CdCl2-type CoCl2 by PBE (remark: of the electrons alone, at long wavelengths) -> refractive index 2.34, birefringence 1.03 [measured: refractive index = 1.51 (at 630 nm)]
double perovskite Ba2MgWO6 (Fm-3m) by revPBE (remark: of the electrons alone, at long wavelengths) -> refractive index 2.11, birefringence 0.000
carobbiite (KF) by revPBE (remark: of the electrons alone, at long wavelengths) -> refractive index 1.37, birefringence 0.000 [measured: refractive index = 1.344 (cubic, at 5000 nm)]
bismuthinite (Bi2S3) (Pnma), on the r2SCAN+D4 structure by r2SCAN (remark: of the electrons alone, at long wavelengths) -> refractive index 3.41, birefringence 0.562
LiBaF3 (Pm-3m) by r2SCAN0 (remark: of the electrons alone, at long wavelengths) -> refractive index 1.54, birefringence 0.000 [measured: refractive index = 1.5 (at 589 nm)]
NaBa4Sb3O12 (Im-3m) by r2SCANh (remark: of the electrons alone, at long wavelengths) -> refractive index 1.95, birefringence 0.000
Li2MoO4 (R-3) by BLYP (remark: of the electrons alone, at long wavelengths) -> refractive index 1.67, birefringence 0.00701
GdAlO3 perovskite, after r2SCAN+rVV10 structural relaxation by HSE06 (remark: on the structure from r²SCAN+rVV10, of the electrons alone, at long wavelengths) -> refractive index 1.98, birefringence 0.0282
TlCl (Pm-3m) by HSE06+D3 (remark: D3 may have made this false; of the electrons alone, at long wavelengths) -> refractive index 2.23, birefringence 0.000 [measured: refractive index = 2.193 (single crystal)]
CoBr2 (P-3m1), on the r2SCAN+rVV10 structure by HSE06 (remark: on the structure from r²SCAN+rVV10, of the electrons alone, at long wavelengths) -> refractive index 2.02, birefringence 0.208
alpha-Al2O3 (R-3c) by revPBE (remark: of the electrons alone, at long wavelengths) -> refractive index 1.81, birefringence 0.00864 [measured: refractive index = 1.755 (sapphire, single crystal, at 1010 nm, slightly birefringent), size of the birefringence = 0.008 (corundum, ruby and sapphire varieties)]
rutile MgF2 (P4_2/mnm) by r2SCANh (remark: of the electrons alone, at long wavelengths) -> refractive index 1.39, birefringence 0.0121 [measured: refractive index = 1.39 (at 633 nm), size of the birefringence = 0.012 (single crystal, at 589.3 nm)]
anglesite (PbSO4) by PBE0 (remark: of the electrons alone, at long wavelengths) -> refractive index 1.81, birefringence 0.0222 [measured: refractive index = 1.88 (at 589 nm), size of the birefringence = 0.017 (anglesite, single crystal, at 589 nm, natural gem crystal)]
scheelite-type BaMoO4 (I41/a) by PBE+D3 (remark: of the electrons alone, at long wavelengths) -> refractive index 1.89, birefringence 0.00752
InI (Cmcm) by r2SCAN+D3 (remark: of the electrons alone, at long wavelengths) -> refractive index 2.98, birefringence 0.249
BaMgF4 (Cmc21) by HSEsol (remark: of the electrons alone, at long wavelengths) -> refractive index 1.48, birefringence 0.0291 [measured: refractive index = 1.467 (at 1060 nm, greatest principal value)]
Ba2TiGe2O8 (Cmm2) by LDA (remark: of the electrons alone, at long wavelengths) -> refractive index 1.89, birefringence 0.0342
1:2 ordered perovskite Ba3MgTa2O9 by BLYP (remark: of the electrons alone, at long wavelengths) -> refractive index 2.11, birefringence 0.0289
BaNiF4 (Cmc21), on the r2SCAN+U structure by HSE06 (remark: on the structure from r²SCAN+U, of the electrons alone, at long wavelengths) -> refractive index 1.55, birefringence 0.0396
Ba5Ta4O15 (P-3m1) by PBE (remark: of the electrons alone, at long wavelengths) -> refractive index 2.17, birefringence 0.119
zincospiroffite (Zn2Te3O8) by PBEsol (remark: of the electrons alone, at long wavelengths) -> refractive index 2.13, birefringence 0.279
C (Fd-3m), r²SCAN-relaxed geometry by r2SCAN with independent particles and r2SCAN's gap, at 589 nm -> refractive index 2.43, birefringence 0.000 [measured: refractive index = 2.417 (diamond, average index); C (graphite, P63/mmc): size of the birefringence = 0.5 (single crystal)]
orthorhombic CsPbBr3 by HSEsol (remark: of the electrons alone, at long wavelengths) -> refractive index 2.01, birefringence 0.0350
KTP-type TlTiO(PO4) by r2SCAN (remark: of the electrons alone, at long wavelengths) -> refractive index 2.05, birefringence 0.0782
Ba3MgNb2O9 (P-3m1) by revPBE (remark: of the electrons alone, at long wavelengths) -> refractive index 2.19, birefringence 0.0446
Sr(NO3)2 (Pa-3), on the r2SCAN+D4 structure by r2SCAN (remark: of the electrons alone, at long wavelengths) -> refractive index 1.58, birefringence 0.000 [measured: refractive index = 1.567 (at 589.3 nm, 293 K)]
ilmenite-type NiTiO3 by PBE0 (remark: of the electrons alone, at long wavelengths) -> refractive index 2.25, birefringence 0.148
Sr(N3)2 (Fddd) by revPBE+D3 (remark: of the electrons alone, at long wavelengths) -> refractive index 1.70, birefringence 0.392
orthorhombic CuGeO3, r²SCAN-relaxed geometry by HSE06 (remark: on the structure from r²SCAN, of the electrons alone, at long wavelengths) -> refractive index 1.84, birefringence 0.166
Ca2MgSi2O7 (P-421m) by HSE06+D3 (remark: of the electrons alone, at long wavelengths) -> refractive index 1.63, birefringence 0.00863 [measured: refractive index = 1.63 (akermanite, at 589 nm, single value for birefringent crystal), size of the birefringence = 0.007 (akermanite, at 589 nm)]
green phase BaSm2CuO5 by PBEsol (remark: of the electrons alone, at long wavelengths) -> refractive index 2.71, birefringence 0.679
trirutile ZnTa2O6 by RPBE (remark: of the electrons alone, at long wavelengths) -> refractive index 2.35, birefringence 0.0767